r2SCAN run on hexagonal AlTaTi(10-10) slab in P6_3/mmc, 3.9 Å thick finished: work function Φ = 3.9 eV
HSE12 run on CdIn4P4Se in R3m finished: calculated band gap = 1.5 eV
LDA run on BaSnNb2O8 in C2/m, (110) surface, 10.0 Å film finished: ionization potential (IP) = 6.5 eV
PBEsol run on orthorhombic AuHfNTi(001) slab in Cmcm, 6.4 Å thick finished: specific surface energy = 1.9 J/m^2